Within DFT-r2SCAN, epsilon-Fe2N-type ditungsten carbide is found to have a bulk resistivity at room temperature of 47.3 μΩ-cm. In the lab, W2C (α) shows a resistivity of 80 μΩ cm (298 K).